YPd2Al (P63/mmc), neutral Y-on-Al antisite, 32-atom supercell, referenced to the pure elements; DFT-r2SCAN; formation energy 0.95 eV
Cd3HgZn2Te6 (P3m1), neutral Cu interstitial, 36-atom supercell, referenced to the pure elements; vdW-DF3-opt1 (remark: doubtful: it includes the strain energy of another functional's geometry); formation energy 1.75 eV
MgSc5Pt4 (P4/mmm), neutral Mg-on-Sc antisite (site 1 of 3), 40-atom supercell, referenced to the pure elements; DFT-r2SCAN; formation energy 0.64 eV
SnGe5Si8 (R3m), neutral Ge self-interstitial, 42-atom supercell, referenced to the pure elements; vdW-DF2 (remark: doubtful: it includes the strain energy of another functional's geometry); formation energy 3.44 eV
ordered Ga0.5Al0.5P (P21/m), neutral Ga-on-Al antisite, 32-atom supercell, referenced to the pure elements; DFT (LDA) (remark: doubtful: it includes the strain energy of another functional's geometry); formation energy 0.16 eV
LiMoS2 (P-1), neutral Mo-on-Li antisite (site 1 of 2), 32-atom supercell, referenced to the pure elements; AM05 (remark: doubtful: it includes the strain energy of another functional's geometry); formation energy 3.27 eV
La5GaAl2 (I4/mcm), neutral La-site vacancy (6-fold site), 32-atom supercell, referenced to the pure elements; vdW-DF2 (remark: doubtful: it includes the strain energy of another functional's geometry); formation energy 0.68 eV
YNb2Pd9 (I4/mmm), neutral Y-on-Pd antisite (site 3 of 4), 24-atom supercell, referenced to the pure elements; MACE-MPA-0 (machine-learned potential); formation energy 1.03 eV
Cd4Hg2SeTe5 (P3m1), neutral Te-on-Hg antisite (next to 1 Se and 3 Te), 36-atom supercell, referenced to the pure elements; optB88-vdW (remark: doubtful: it includes the strain energy of another functional's geometry); formation energy 1.51 eV
Zr6CoSn2 (P-62m), neutral Zr vacancy (14-fold site), 27-atom cell, from the pure elements; DFT-r2SCAN; formation energy 3.26 eV
Mg3Hf2TaN6 (C2/m), neutral Mg-site vacancy (site 1 of 2), 36-atom supercell, referenced to the pure elements; DFT-r2SCAN; formation energy 1.63 eV
InGaP2 (P-4m2), neutral P-on-In antisite (site 1 of 2), 32-atom cell, from the pure elements; MS-PBEl (remark: doubtful: it includes the strain energy of another functional's geometry); formation energy 2.08 eV
Ti3VSi2Ge2 (Pmmm), neutral Si-site vacancy, 32-atom supercell, referenced to the pure elements; DFT-r2SCAN; formation energy 1.79 eV
vacancy-ordered double perovskite cesium hexabromotellurate(IV) (Fm-3m), neutral Cs-site vacancy, 36-atom supercell, referenced to the pure elements; DFT-r2SCAN (remark: doubtful: the cell's symmetry or starting geometry may have kept it from a lower structure); formation energy 5.13 eV
RbCuC2 (P42/mmc), neutral Cu-site vacancy, 32-atom supercell, referenced to the pure elements; DFT-PBEsol; formation energy 3.45 eV
Hf10PtSb5 (C2), neutral Sb-site vacancy (next to 10 Hf), 32-atom supercell, referenced to the pure elements; PET-OMat-S (machine-learned potential); formation energy 3.41 eV
In4Ga3P6As (Cm), neutral Ga-on-In antisite (site 4 of 4), 42-atom cell, from the pure elements; DFT-PBEsol; formation energy -0.43 eV
Ti2NbMo5 (I4/mmm), neutral Nb-on-Mo antisite (next to 8 Mo), 32-atom supercell, referenced to the pure elements; DFT-r2SCAN; formation energy 0.06 eV
PdAgTl2Cl6 (Fm-3m), neutral Tl-site vacancy, 40-atom supercell, referenced to the pure elements; DFT-PBEsol (remark: doubtful); formation energy 1.67 eV
magnesium telluride (Imm2), neutral Te-site vacancy, +0.5% biaxial (110) strain, 32-atom supercell, Mg-rich conditions; DFT (LDA); formation energy 1.95 eV
YbNi2 (Fd-3m), neutral Ni-on-Yb antisite, in the ytterbium-rich limit, using a cell of 24 atoms; DFT-r2SCAN (remark: doubtful); formation energy 2.31 eV
LaNiRuGe2 (I-4m2), neutral Ge-on-Ru antisite, 25-atom supercell, referenced to the pure elements; vdW-DF2 (remark: doubtful: it includes the strain energy of another functional's geometry); formation energy 1.55 eV
Ti3Ta2Nb2N7 (Cm), neutral N-site vacancy (next to 3 Nb, 2 Ta and 1 Ti), 42-atom supercell, referenced to the pure elements; PET-OMAD-S (machine-learned potential); formation energy 4.02 eV
Cu3AsS4 (P-43m), neutral Cu-site vacancy, 32-atom supercell, referenced to the pure elements; DFT-r2SCAN; formation energy 0.81 eV